First-principles data

When [Ta(C3H2O4)(C3H3O4)(OH)2(H2O)]⁰(aq) (octahedral, singlet, ligand bound by 3 carboxyl O, protonated at carboxyl O; ligand, in any protonation state: malonate) is calculated with B3LYP-D4/C-PCM with 12 explicit outer waters, the ⟨r(Ta–O_carboxyl)⟩ is 2.030 Å, the d_avg(Ta–OH) is 1.873 Å, the average Ta–OH₂ bond length is 2.224 Å, the number of solute–H···OH₂ hydrogen bonds to the outer waters is 4 and the number of H-bonds accepted by the solute from the outer waters is 7.
When aqueous [Ta(C7H3NO4)(OH)3(H2O)] (pentagonal bipyramidal, singlet, ligand bound by 2 carboxyl O and 1 ring N; ligand, in any protonation state: dipicolinate) is calculated with B3LYP-D4/C-PCM with 12 explicit outer waters, the ⟨r(Ta–O_carboxyl)⟩ is 2.154 Å, the mean tantalum–ring nitrogen bond length is 2.295 Å, the d_avg(Ta–OH) is 1.943 Å, the average Ta–OH₂ bond length is 2.193 Å, the number of solute–H···OH₂ hydrogen bonds to the outer waters is 5 and the number of H-bonds accepted by the solute from the outer waters is 5.